Computed values

1. inward migration of H at the IrSi(011) surface with Si termination, axes b < a < c, the most weakly bound atom of an adsorbed layer of 10.2 H atoms/nm² (8 per cell), with the others left on the surface, from its most stable site up to 2.15 Å deep to that 2.15 to 4.3 Å deep, no tunneling: RPBE + harmonic transition-state theory on rescaled rev-vdW-DF2 geometries and vibrations (remark: not checked against measurements; a whole plane shifted sideways, so it may depend on the slab's size) log₁₀[k(200 °C)/s⁻¹] 7.8, log₁₀[k(300 °C)/s⁻¹] 8.8, log₁₀[k(400 °C)/s⁻¹] 9.4